Within HISS, an O vacancy with added H near the interface of amorphous SiO2 on β-Ga2O3(-201) (1.0 Å into the β-Ga2O3 from interface 1) (remark: one site in one model; one charge is only metastable; the passivant doesn't stay bonded at the defect; its depth differs with its charge; the same calculation in HSE06 missed its lab check) is found to have a transition level above valence band of β-Ga2O3 (+1/0) of 5.70 eV and a transition level above valence band of β-Ga2O3 (+1/-1) of 5.38 eV. an O vacancy with 2 N in place of 2 O beside it near the interface of amorphous Al2O3 on β-Ga2O3(-201) (β-Ga₂O₃, 1.1 Å from interface 1) was studied in HISS (remark: one site in one model; the same calculation in HSE06 missed its lab check), where its transition level above valence band of β-Ga2O3 (0/-2) equals 4.00 eV.